r2SCAN molecular dynamics gives the recoil ejection of AlCl2 from the surface of initially clean α-Al2O3(0001) after substitution of O by 2 Cl (5.1 nm⁻²) (AlCl2 with 2 Al-Cl bonds to the surface given a translational kick straight out along the normal, its Al starting 1.59 Å under the highest atom, in a 1.37 nm² cell at 0 K) (remark: not checked against measurements; may be off, as the trajectory didn't conserve energy well; the threshold for a recoil of one of its atoms alone could be quite different) a threshold recoil energy at which the Al leaves as AlCl3 of 4.14 eV. r2SCAN molecular dynamics predicts that the recoil ejection of H2O from the surface of hydroxylated monoclinic ZrO2(-111), with 2.3 terminal OH, 2.3 bridging OH and 2.3 H2O per nm² (kick along the outward normal to the group H2O as a whole, which has 1 O-Zr bond to the surface and whose O lies 0.23 Å below the highest atom, 1.33 nm² cell at 0 K) (remark: not checked against measurements; may be off, as the trajectory didn't conserve energy well; the threshold for a recoil of one of its atoms alone could be quite different) has a critical recoil energy of 1.44 eV and an Eth(recoil)/E_removal(frozen atoms) of 0.92. r2SCAN molecular dynamics predicts that the recoil ejection of Br from the surface of HBr/Ge(100) at a coverage of 0.8 HBr per nm² (starting from the clean p(2×2) buckled-dimer surface) (outward normal impulse on an outermost bromine atom bound to 1 surface germanium atom, 1.28 nm² simulation cell at 0 K) (remark: this method missed its lab check on differences between elements' cohesive energies) has a critical recoil energy of 3.76 eV and an Eth(recoil)/E_removal(frozen atoms) of 1.13. r2SCAN molecular dynamics predicts that the recoil ejection of OSiF2(OH) from the surface of low-cristobalite SiO2(101) with F at 4.9 per nm² and 3.7 per nm² of added HF (whole OSiF2(OH) group kicked along the outward surface normal, 1 O–Si bond to the surface, group's O atom 2.60 Å below the topmost atom, 1.63 nm² cell, 0 K) (remark: not checked against measurements; may be off, as the trajectory didn't conserve energy well; the threshold for a recoil of one of its atoms alone could be quite different) has a critical recoil energy of 12.2 eV and an Eth(recoil)/E_removal(frozen atoms) of 1.76. r2SCAN molecular dynamics predicts that the recoil ejection of HfCl4 from the surface of rearranged form of bare monoclinic HfO2(001), then modified (O replaced by 2 Cl: 5.7 per nm²) (kick along the outward normal to the group HfCl4 as a whole with ligands that it shared with its neighbours, which has 2 Hf-O and 3 Cl-Hf bonds to the surface and whose Hf lies 2.26 Å below the highest atom, 1.06 nm² cell at 0 K) (remark: not checked against measurements; may be off, as the trajectory didn't conserve energy well; the threshold for a recoil of one of its atoms alone could be quite different) has a critical recoil energy of 6.54 eV and an Eth(recoil)/E_removal(frozen atoms) of 0.76. r2SCAN molecular dynamics gives the recoil ejection of H from the surface of initially bare W(110), then modified (added H: 21.2 per nm²) (kick along the outward normal to the H atom, which has 2 H-W bonds to the surface and is outermost, 0.85 nm² cell at 0 K) (remark: this method missed its lab check on differences between elements' cohesive energies) a critical recoil energy of 2.91 eV and an Eth(recoil)/E_removal(frozen atoms) of 1.01.